Calculated properties

Within HSE06//r2SCAN+rVV10, the surface formed by adsorbing HCl on bare rutile GeO2(110) at an areal density of 1.9 nm⁻² (1.07 nm² cell) (remark: sensitive to the slab's thickness) is found to have an E_VBM − E_vac for the upper half of the slab of -9.03 eV and a vacuum-referenced CBM projected on the upper half of the slab of -4.78 eV.
Within r2SCAN+rVV10, MgO(111) (hydroxylated, initial bridging OH: 13.1 nm⁻², HCl adsorbed: 8.7 nm⁻²) (0.92 nm² cell) (remark: a rebuilt layer, which a real surface needn't reach) is found to have an E_VBM − E_vac for the upper half of the slab of -7.18 eV.
Within r2SCAN+rVV10, GaAs (110) surface, bare before adsorption, with 4.4 × 10¹⁴ F atoms/cm² adsorbed (1.35 nm² cell) (remark: a rebuilt layer, which a real surface needn't reach; this method missed its lab check on level shifts) is found to have an E_VBM − E_vac for the upper half of the slab of -6.12 eV and a vacuum-referenced CBM projected on the upper half of the slab of -4.70 eV.
Within r2SCAN+rVV10, the (0001) face of β-Si3N4 (6.0 OH + 6.0 NH per nm²) after adsorption of 2.7 HF per nm² (1.50 nm² cell) (remark: a rebuilt layer, which a real surface needn't reach; the starting surface has a lower form) is found to have an E_VBM − E_vac for the upper half of the slab of -5.42 eV and a vacuum-referenced CBM projected on the upper half of the slab of -0.83 eV.
Within HSE06//r2SCAN+rVV10, initially bare tetragonal SrTiO3(001), SrO-ended, after replacing 0.8 O per nm² by 2 Cl each (1.21 nm² cell) is found to have an E_VBM − E_vac for the upper half of the slab of -6.32 eV and a vacuum-referenced CBM projected on the upper half of the slab of -2.70 eV.
Within r2SCAN+rVV10, restructured clean m-ZrO2(001) after adsorption of 5.6 HF molecules per nm² (1.07 nm² cell) (remark: a rebuilt layer, which a real surface needn't reach) is found to have an E_VBM − E_vac for the upper half of the slab of -7.51 eV and a vacuum-referenced CBM projected on the upper half of the slab of -2.85 eV.
Within HSE06//r2SCAN+rVV10, initially clean Si(100)-p(2×2) with buckled dimers after adsorption of 1.7 N atoms per nm² (1.18 nm² cell) (remark: a rebuilt layer, which a real surface needn't reach; r2SCAN+rVV10 missed its lab check on level shifts) is found to have an E_VBM − E_vac for the upper half of the slab of -5.32 eV and a vacuum-referenced CBM projected on the upper half of the slab of -4.26 eV.
initially bare α-quartz SiO2(0001), closed by siloxane bridges, after replacing 7.0 O per nm² by S (1.44 nm² cell) was studied in r2SCAN+rVV10, where its E_VBM − E_vac for the upper half of the slab equals -6.58 eV and its vacuum-referenced CBM projected on the upper half of the slab equals -2.54 eV.
H-terminated 4H-SiC(000-1) (one H per top C) with 9.2 H per nm² replaced by I (0.98 nm² cell) was studied in HSE06//r2SCAN+rVV10 (remark: on the hexagonally stacked one of this polytype's two terraces; r2SCAN+rVV10 missed its lab check on level shifts; this coverage is unstable against its neighbours, or a lower structure was missed), where its E_VBM − E_vac for the upper half of the slab equals -4.17 eV and its vacuum-referenced CBM projected on the upper half of the slab equals -2.67 eV.
the (101) face of fluorinated anatase TiO2 (terminal F: 5.2 per nm², bridging F: 5.2 per nm²) after 1.7 O per nm² were each replaced by 2 F atoms (1.16 nm² cell) was studied in r2SCAN+rVV10 (remark: a rebuilt layer, which a real surface needn't reach), where its E_VBM − E_vac for the upper half of the slab equals -9.67 eV and its vacuum-referenced CBM projected on the upper half of the slab equals -6.88 eV.
α-Al2O3(1-102) (initially bare) after replacement of 4.1 O/nm² with 2 Br per O (1.22 nm² cell) was studied in r2SCAN+rVV10 (remark: a rebuilt layer, which a real surface needn't reach), where its E_VBM − E_vac for the upper half of the slab equals -7.39 eV and its vacuum-referenced CBM projected on the upper half of the slab equals -2.75 eV.
Within HSE06//r2SCAN+rVV10, Ge(100)-(2×1), with one H on each dimer atom, after adsorbing 2.3 HCl per nm² (1.28 nm² cell) (remark: a rebuilt layer, which a real surface needn't reach; r2SCAN+rVV10 missed its lab check on level shifts) is found to have an E_VBM − E_vac for the upper half of the slab of -5.73 eV and a vacuum-referenced CBM projected on the upper half of the slab of -3.80 eV.
GaN (10-10) surface, bare before adsorption, with 2.0 × 10¹⁴ Cl atoms/cm² adsorbed (0.99 nm² cell) was studied in r2SCAN+rVV10, where its E_VBM − E_vac for the upper half of the slab equals -6.88 eV and its vacuum-referenced CBM projected on the upper half of the slab equals -5.78 eV.
InP (110) surface, bare before adsorption, with 2.7 × 10¹⁴ Br atoms/cm² adsorbed (1.47 nm² cell) was studied in HSE06//r2SCAN+rVV10 (remark: a rebuilt layer, which a real surface needn't reach; r2SCAN+rVV10 missed its lab check on level shifts), where its E_VBM − E_vac for the upper half of the slab equals -6.39 eV and its vacuum-referenced CBM projected on the upper half of the slab equals -4.64 eV.
initially bare Cu2O(111), after replacing 7.3 O per nm² by 2 Cl each (1.24 nm² cell) was studied in HSE06//r2SCAN+rVV10 (remark: a rebuilt layer, which a real surface needn't reach), where its E_VBM − E_vac for the upper half of the slab equals -6.79 eV and its vacuum-referenced CBM projected on the upper half of the slab equals -5.46 eV.
Within r2SCAN+rVV10, diamond(111), with one H on each top C atom, after replacing 18.3 H per nm² by F (0.88 nm² cell) (remark: this method missed its lab check on level shifts) is found to have an E_VBM − E_vac for the upper half of the slab of -8.11 eV.